Simulation summary

- ruthenium (Ru) (P6$_3$/mmc, no. 194), P adatom on the (0001) surface, unreconstructed, with the A step (close-packed, with a square microfacet), on the vicinal (01-19) surface with terraces 10.5 Å wide on average, between A and B steps in turn, one P per 8.1 Å of step: r2SCAN+rVV10 on rescaled PBEsol geometries (remark: this method missed its lab check) step-edge binding energy E$_b$ (most favourable terrace site to most favourable step site, positive for attraction to the step) 0.77 eV, step energy change Δβ per unit length (P moved from terrace to step) -95 meV/Å, log10 of the step-to-terrace site occupancy ratio (most stable site of each, dilute Boltzmann estimate at 25 °C) 13.0, log10 of the step-to-terrace site occupancy ratio (most stable site of each, dilute Boltzmann estimate at 200 °C) 8.2, log10 of the step-to-terrace site occupancy ratio (most stable site of each, dilute Boltzmann estimate at 400 °C) 5.8
- Cu (Fm-3m), solute Pd on the (100) surface, unreconstructed, with the step along [011], on the vicinal (9 -1 1) surface with terraces 11.4 Å wide, one Pd per 7.6 Å of step: RPBE on rescaled PBEsol geometries (remark: the same calculation in r2SCAN+rVV10 missed its lab check) step-edge binding energy E$_b$ (most favourable terrace site to most favourable step site, positive for attraction to the step) 0.06 eV, step energy change Δβ per unit length (Pd moved from terrace to step) -8 meV/Å, log10 of the step-to-terrace site occupancy ratio (most stable site of each, dilute Boltzmann estimate at 25 °C) 1.0, log10 of the step-to-terrace site occupancy ratio (most stable site of each, dilute Boltzmann estimate at 200 °C) 0.6, log10 of the step-to-terrace site occupancy ratio (most stable site of each, dilute Boltzmann estimate at 400 °C) 0.4